Calculated properties

[PET-MAD (a learned potential)] O-segregated Σ5(210) GB of Cu (2-fold cell, interstitial position 1): E_seg per defect = -1.09 eV, γ_GB = 0.361 J/m2, grain boundary expansion = 0.512 angstrom
[r²SCAN] (112̄2) grain boundary in Ru with interstitial C at site 1 and substitutional C at the loose site: E_seg per defect = -0.105 eV, grain boundary expansion = 0.781 angstrom, specific resistance γ_R = 0.6843 fΩ m²
[PET-MAD (a learned potential)] Σ9(221) copper bicrystal with carbon impurities occupying interstitial voids 2 and 3 of the boundary: E_seg per defect = -0.283 eV, γ_GB = 0.402 J/m2, grain boundary expansion = 0.553 angstrom
[LDA (Quantum ESPRESSO, on a learned potential's structure)] a Σ5(310) grain boundary in Cu with C in hole 2 and C for its roomy atom and S for its tight atom: E_seg per defect = -1.07 eV